Q: What does r²SCAN give for UAl in Pmma?
A: The interband contribution to ε2 at 0.5 eV is 122, the interband contribution to ε2 at 0.75 eV is 74, the interband contribution to ε2 at 1 eV is 64, the interband contribution to ε2 at 1.25 eV is 50, the interband contribution to ε2 at 1.5 eV is 43 and the interband contribution to ε2 at 2 eV is 39.

Task: estimate the r2SCAN+rVV10 result for YbUPo4 in Imm2.
Answer: Yb 5d PDOS at EF (states/eV/Yb atom) 0.11, Yb 4f PDOS at EF (states/eV/Yb atom) 3.67, U 6d PDOS at EF (states/eV/U atom) 0.077, U 5f PDOS at EF (states/eV/U atom) 0.48 and Po 6p PDOS at EF (states/eV/Po atom) 0.27

Q: What does r²SCAN give for La4Ir2Ge in I-42d?
A: The DOS(EF) is 0.80 per eV per atom.

Q: What does r2SCAN+rVV10 give for NaMgScBr6 in P-31c?
A: The m* of holes parallel to the (001) plane is 13 m0 and the hole eff. mass (c direction) is 0.96 m0.